r2SCAN run on ZrB [Cmcm] (remark: the magnetic order is undecided) finished: net moment = 0.12 μB/atom